crystal	space group	case	theory	electron effective mass [m_e]	measured
Cs4Ca2Cl4IBr3	Amm2	+1% strain applied along the [010] axis	LDA	0.35	-
Ga2Al5P7	R3m	-	PBEsol	0.34	-
SnZrO3	Amm2	+0.5% (010) biaxial strain	HSE06	0.36	-
InS	Pnnm	+4.5% shear strain between [010] and [001]	PBEsol	0.24	unstrained InS (orthorhombic, Pnnm): electron mass = 0.4 m_e